formula	space group	system	method	remark	result
Ba3W2O9	R-3c	W vacancy	HSE06	further charges may be stable	(+/0) thermodynamic transition level above the valence band edge 1.66 eV; (+/0) thermodynamic transition level below the conduction band edge 3.35 eV; (0/-) thermodynamic transition level above the valence band edge 2.22 eV; (0/-) thermodynamic transition level below the conduction band edge 2.79 eV; (-/2-) thermodynamic transition level above the valence band edge 2.86 eV; (-/2-) thermodynamic transition level below the conduction band edge 2.15 eV
orthorhombic CsAgCl2	-	vacancy on the Cl sublattice (VCl), Wyckoff position 4c at (0, 0.72, 0.25)	DD-RSH-CAM	-	(+/-) thermodynamic transition level above the valence band edge 3.48 eV; (+/-) thermodynamic transition level below the conduction band edge 2.26 eV
ZnAl2Te4	I-4	Te on Zn's site	r2SCAN+rVV10 with HSE06 band edges	-	(2+/+) thermodynamic transition level above the valence band edge 0.19 eV; (2+/+) thermodynamic transition level below the conduction band edge 2.25 eV; (+/0) thermodynamic transition level above the valence band edge 0.66 eV; (+/0) thermodynamic transition level below the conduction band edge 1.79 eV; (0/-) thermodynamic transition level above the valence band edge 1.49 eV; (0/-) thermodynamic transition level below the conduction band edge 0.95 eV
magnesium telluride(100) surface	P4_2/mnm	terminated by Mg over Te, from the bulk band edges	HSE06	-	electron affinity χ 3.33 eV
BaTi0.476Sn0.524O3	Pm-3m	random alloy	r2SCAN	-	alloy mixing energy E_mix -2.7 meV per atom; interaction parameter Ω -0.054 eV per shared site; crystal density 6.64 g/cm3; volume expansion relative to Vegard's rule 0.5 %
calcium indium sulfide	Cccm	In-on-Ca antisite defect (InCa)	HSE06	-	(+/0) thermodynamic transition level above the valence band edge 1.53 eV; (+/0) thermodynamic transition level below the conduction band edge 1.57 eV; (0/-) thermodynamic transition level above the valence band edge 1.59 eV; (0/-) thermodynamic transition level below the conduction band edge 1.52 eV
CrPdP	P-62m	(11-21) surface, ending in P over Pd	r2SCAN	-	E_vac − EF 4.76 eV
scheelite-type scandium vanadate	I4_1/a	H interstitial (H_i)	HSE06	-	(+/0) thermodynamic transition level above the valence band edge 2.39 eV; (+/0) thermodynamic transition level below the conduction band edge 1.59 eV
berlinite-type boron phosphate	-	neutral vacancy on the P sublattice (VP), P-rich regime	r2SCAN	-	defect formation energy without geometry optimisation 16.36 eV; change in total magnetic moment 1 μB
K2Au2SnS4	P-1	Mn substitutional on Sn (MnSn)	r2SCAN+rVV10 with HSE06 band edges	-	unpaired electron number in the q = +1 state 2; unpaired electron number in the q = 0 state 3; unpaired electron number in the q = -1 state 4; unpaired electron number in the q = -2 state 5
Sc5Ge3S(0001) surface	P6_3/mcm	terminated by Sc3Ge3 over Sc2S	r2SCAN	-	E_vac − EF 3.95 eV
zinc-blende Ge0.5Si0.5	-	In substitutional on Si (InSi)	r2SCAN with HSE06 band edges	-	unpaired electron number in the q = 0 state 1; unpaired electron number in the q = -1 state 0.00
AgMg2InSe4(101) surface	I-42m	terminated by half a plane of Ag over Se	r2SCAN+rVV10	-	displacement of surface silver atoms away from the middle of the slab -1.03 Å
K2GeF6	P-3m1	interstitial F	r2SCAN with HSE06 band edges	-	unpaired electron number in the q = +1 state 0.00; unpaired electron number in the q = 0 state 1; unpaired electron number in the q = -1 state 0.00
orthorhombic perovskite lead zirconate(011) surface	Pbam	terminated by O over O and O, from the bulk band edges	HSE06	-	ionization potential (IP) 6.58 eV
ordered NiPSe1.5S1.5(112) surface	P1	terminated by S (out of PS) over Se, Ni, P (out of PS) and Se, from the bulk band edges	r2SCAN+rVV10	-	electron affinity χ 4.56 eV
KPrF4(100) surface	Pnma	terminated by half a plane of F over 2 F and F, from the bulk band edges	r2SCAN	4f levels left out	ionization potential (IP) 8.57 eV
TlVO(SO4)2	P2_12_12_1	vacancy on the O sublattice (v_O), at (0.05, 0.59, 0.36), Wyckoff 4a	DD-RSH-CAM	further charges may be stable	(2+/+) thermodynamic transition level above the valence band edge 1.15 eV; (2+/+) thermodynamic transition level below the conduction band edge 3.10 eV
crednerite CuMnO2	-	-	r2SCAN+U	-	calculated VBM–CBM gap 0.75 eV
Zr3O(10-10) surface	R-3c	terminated by Zr3O over Zr3O	r2SCAN	-	direction-averaged surface stress (tensile positive) 1.7 N/m
hcp Ru	P63/mmc	Ru migration by the vacancy mechanism, path: the easiest	r2SCAN on a learned potential's paths	-	migration barrier 2.36 eV
wurtzite aluminum nitride	P6_3mc	B substitutional on Al adjacent to a Be substitutional on Al (BAl–BeAl)	r2SCAN	the host may rearrange around B_Al–Be_Al(+1)	(+/0) thermodynamic transition level above the valence band edge -0.17 eV
ordered W0.75Mo0.25(110) surface	P4/mmm	terminated by half a plane of WMo over 2 W	r2SCAN	-	E_vac − EF 3.92 eV
Nb2CBi2	R-3m	-	r2SCAN+rVV10	-	exfoliation energy (E_exf) 25.7 meV Å⁻²; exfoliation energy E_exf 49 meV per atom; exfoliation energy from a more stable stacking 28.3 meV Å⁻²; monolayer density of states at the Fermi level 0.48 per eV per atom; Φ_monolayer 4.15 eV